DFT results

PBEsol predicts that the Cu1 P1 Se1 (001) surface (space group Pnma, no. 62) (film 8.0 angstroms in thickness) has a density of states within about 0.2 eV of the Fermi energy of 0.526 states/eV per atom. r2SCAN predicts that the (100) surface of LaZr2Ir2 (space group I4/mmm) (6.8 Å film) has a density of states within about 0.2 eV of the Fermi energy of 1.121 states/eV per atom. r2SCAN predicts that the Ni5 Pt1 (110) surface (space group P4/mmm, no. 123) (film 3.6 angstroms in thickness) has a density of states within about 0.2 eV of the Fermi energy of 1.288 states/eV per atom, a spin polarisation in the vicinity of the Fermi level of -74.83 % and a highest spin moment of any atom of 0.925 Bohr magnetons. HSE06 predicts that Mg3Pt2PdGa3 (space group P-62m) has a density of states within about 0.2 eV of the Fermi energy of 0.315 states/eV per atom. PBEsol gives the (100) surface of ThRuSi3 (space group I4mm) (8.4 Å film) a density of states within about 0.2 eV of the Fermi energy of 0.537 states/eV per atom. PBEsol predicts that Al1 Ge1 Pt4 Sc2 (space group Amm2, no. 38) has a density of states within about 0.2 eV of the Fermi energy of 0.274 states/eV per atom, a Voigt–Reuss–Hill shear modulus of 62.45 GPa, an isotropic Young's modulus in the Voigt–Reuss–Hill (VRH) scheme of 166.9 GPa, a Voigt-Reuss-Hill Poisson ratio ν$_{VRH}$ of 0.336, a longitudinal sound velocity v$_l$ (polycrystalline) of 4.519 km s⁻¹ and a polycrystalline transverse sound velocity of 2.244 km s⁻¹. r2SCAN predicts that the Ge1 Sc3 Te2 (001) surface (space group Fddd, no. 70) (film 18.0 angstroms in thickness) has a density of states within about 0.2 eV of the Fermi energy of 0.447 states/eV per atom. BEEF-vdW predicts that the Al2 Cr1 Ir1 (110) surface (space group Fm$\bar{3}$m, no. 225) (film 4.2 angstroms in thickness) has a density of states within about 0.2 eV of the Fermi energy of 0.597 states/eV per atom, a spin polarisation in the vicinity of the Fermi level of 10.73 % and a highest spin moment of any atom of 3.448 Bohr magnetons. PBEsol gives the (100) surface of RbO2F2 (space group C2/m) (13.3 Å film) a density of states within about 0.2 eV of the Fermi energy of 0.245 states/eV per atom. HISS gives the Mg3 Ni4 Ti1 (110) surface (space group P4/mmm, no. 123) (film 4.2 angstroms in thickness) a density of states within about 0.2 eV of the Fermi energy of 0.460 states/eV per atom. WC gives the Au3 In3 Sn2 (110) surface (space group Pmm2, no. 25) (film 7.1 angstroms in thickness) a density of states within about 0.2 eV of the Fermi energy of 0.484 states/eV per atom. PBEsol gives the (101) surface of Sm2Ti2O5S2 (space group I4/mmm) (11.2 Å film) a density of states within about 0.2 eV of the Fermi energy of 1.386 states/eV per atom, a spin polarisation in the vicinity of the Fermi level of 99.72 % and a highest spin moment of any atom of 5.103 Bohr magnetons. HSE06 predicts that the C3 Hf4 N1 (110) surface (space group P4/mmm, no. 123) (film 4.6 angstroms in thickness) has a density of states within about 0.2 eV of the Fermi energy of 0.192 states/eV per atom. HSE06 predicts that the Ca4 Mg1 (001) surface (space group I4/m, no. 87) (film 10.0 angstroms in thickness) has a density of states within about 0.2 eV of the Fermi energy of 0.872 states/eV per atom. LDA+U+SOC gives EuAu2Ge2 (space group I4/mmm) a density of states within about 0.2 eV of the Fermi energy of 0.322 states/eV per atom, a highest spin moment of any atom of 6.693 Bohr magnetons and a largest absolute orbital contribution to an atom's magnetic moment of 0.040 Bohr magnetons. LDA (VWN) predicts that the (010) surface of Nb5Mo (space group Cmmm) (13.7 Å film) has a density of states within about 0.2 eV of the Fermi energy of 1.150 states/eV per atom. In experiments on MnS2 (pyrite, Pa-3), the ordered moment is 5 μB (for Mn). LDA gives manganese disulfide (MnS$_2$) (space group R$\bar{3}$m, no. 166) a density of states within about 0.2 eV of the Fermi energy of 0.580 states/eV per atom, a spin polarisation in the vicinity of the Fermi level of -15.55 % and a highest spin moment of any atom of 2.735 Bohr magnetons. HSE06 gives Ca2Ni2GaC (space group Immm) a density of states within about 0.2 eV of the Fermi energy of 0.273 states/eV per atom. LDA gives the Mg1 Mn1 Sc2 (110) surface (space group P4/mmm, no. 123) (film 8.9 angstroms in thickness) a density of states within about 0.2 eV of the Fermi energy of 1.132 states/eV per atom, a spin polarisation in the vicinity of the Fermi level of -19.06 % and a highest spin moment of any atom of 2.226 Bohr magnetons. LDA predicts that the Ag2 Ge1 Si1 Sr1 (100) surface (space group I4mm, no. 107) (film 4.4 angstroms in thickness) has a density of states within about 0.2 eV of the Fermi energy of 0.596 states/eV per atom. r2SCAN gives the Ag1 Al3 (100) surface (space group Pmmn, no. 59) (film 7.3 angstroms in thickness) (remark: doubtful) a density of states within about 0.2 eV of the Fermi energy of 0.238 states/eV per atom. r2SCAN gives the Ge1 Pt1 Yb1 (001) surface (space group Pnma, no. 62) (film 14.9 angstroms in thickness) (remark: doubtful) a density of states within about 0.2 eV of the Fermi energy of 2.162 states/eV per atom. HSE06 gives the La2 Sb1 (001) surface (space group Pnma, no. 62) (film 10.5 angstroms in thickness) a density of states within about 0.2 eV of the Fermi energy of 0.872 states/eV per atom. LDA gives the Al3 Pt1 Ru2 (100) surface (space group Cmmm, no. 65) (film 8.4 angstroms in thickness) a density of states within about 0.2 eV of the Fermi energy of 0.615 states/eV per atom. HSE12 predicts that a (110) film of Y2NiZn (about 10 Å thick) has a density of states within about 0.2 eV of the Fermi energy of 0.549 states/eV per atom. HSEsol predicts that the Fe1 Nb8 (010) surface (space group Fmmm, no. 69) (film 9.7 angstroms in thickness) has a density of states within about 0.2 eV of the Fermi energy of 0.738 states/eV per atom. r2SCAN predicts that Pd1 Rh2 (space group I4/mmm, no. 139) has a density of states within about 0.2 eV of the Fermi energy of 1.726 states/eV per atom and an average v$_F$ of 3.407 10⁵ m/s. optB88-vdW predicts that Ag2Cu3In (space group Cm) has a density of states within about 0.2 eV of the Fermi energy of 0.298 states/eV per atom. rMS-RPBEl predicts that the B1 La1 N1 Pt1 (100) surface (space group P4/nmm, no. 129) (film 9.5 angstroms in thickness) (remark: doubtful) has a density of states within about 0.2 eV of the Fermi energy of 0.396 states/eV per atom. MS-PBEl gives the (100) surface of SrPt2CuGa (space group I-4m2) (6.3 Å film) (remark: doubtful) a density of states within about 0.2 eV of the Fermi energy of 0.379 states/eV per atom. PBEsol predicts that a free-standing 2D crystal of Hf2 Se10 Sn2 Ta1 (space group C2/m, no. 12) (2 monolayers) (remark: doubtful: the cells may differ in a second way, such as a distortion that only some of them made, so their differences needn't come from the stated change) has a density of states within about 0.2 eV of the Fermi energy of 0.138 states/eV per atom. WC predicts that the Pt1 Ta2 (101) surface (space group I4/mmm, no. 139) (film 13.7 angstroms in thickness) has a density of states within about 0.2 eV of the Fermi energy of 0.829 states/eV per atom.